Computed values

r²SCAN+rVV10 gives a shorted MIM structure of (001)-oriented P4mm BaTiO3 with (110)-oriented, oxygen-terminated IrO2 plates (11 cation planes thick, ending in TiO2, rutile IrO2 strained to fit the film, abrupt single-domain model, polarity named as it started, at the interface that the polarization points toward) (remark: not checked against measurements; the film didn't stay uniform, so its phase and any polarization are only the starting ones) a density of atomic contacts across the interface between film-side Ti and electrode-side Ir of 14.0 per nm², a length of the shortest contact between titanium in the film and iridium in the electrode of 2.96 Å and an average Ti(film)–Ir(electrode) contact distance of 3.31 Å.